First-principles data

| Formula | System | Functional | κL along c at 450 K (r2SCAN-BTE) [W/m·K] |
|---|---|---|---|
| chalcopyrite BeGeP2 | temperature: 450 | r²SCAN | 43.85 |